| Formula | Space group | Case | Theory | Remark | Result |
|---|---|---|---|---|---|
| ordered Mg0.5CdZn0.5SO | Pm | - | HSE06 | - | maximum phonon frequency at Γ (simulation cell) 558.5 cm^-1; MgCd2ZnO4–MgCd2ZnS4 mixing energy (Pm endmembers as reference) 7.128 meV per atom |
| NbMo3Se2Te6 | P3m1 | - | TPSS | doubtful: a missing or small moment may come from starting with too little spin, or none | mean density of states in a window of roughly ±0.4 eV centred on EF 0.332 states/eV per atom; highest spin moment of any atom 0.002 Bohr magnetons |
| ordered GaSe0.5S0.5 | R3m | uniaxial strain ε = -0.5% along [1-100] | HSE06+D3(BJ) | - | mean atomic volume 22 Å3/atom |
| ZrTa3B4 | Pmm2 | - | LAK | - | calculated bandgap energy 0.0 eV |
| mercury telluride | P63/mmc | - | LAK | - | mean density of states in a window of roughly ±0.2 eV centred on EF 0.475 states/eV per atom; Fermi-surface average of vF 5.416 10⁵ m/s |
| Ga3Ge2Mg3Pt | P-62m | - | r²SCAN-L | - | formation enthalpy -0.3 eV/atom |
| Al7As2Sb5 | R3m | uniaxial strain ε = +2% along [11-20] | PET-OMAD-S (machine-learned potential) | - | strain energy 2.580 meV per atom; axial stress under uniaxial loading (tensile positive) 1.503 GPa |
| ReSn2S2Se4 | P3m1 | - | rVV10 | - | mass per unit volume 6.114 g cm⁻³; ⟨dNN⟩ 2.630 angstrom; lattice constant a 3.776 angstrom; cell length c 17.68 angstrom; average Re-site bond length (6 nearest neighbors) 2.528 angstrom |